DFT results

Crystal  Symmetry  System  Method  Remark  Result
Ca1 Cu2 La1 Pb2  P-3m1, #164  -  DFT-HSE06  -  E_f -0.47 eV/atom
Hf2 O8 Pb2 Zr1  C2/m, #12  at 20 GPa  WC  -  electron effective mass m* 1.10 m_0
Al5 Mn2 Sc1  I4/mmm, #139  -0.8% biaxial strain in the (001) plane  PET-OMat-S (machine-learned potential)  -  energy relative to the unstrained structure 1.189 meV atom⁻¹; average in-plane stress (tensile positive) -1.511 GPa
Co1 F6 Mn1  R-3, #148  -  r2SCAN+rVV10  doubtful  hole effective mass mh* harmonically averaged over directions 3.248 m_0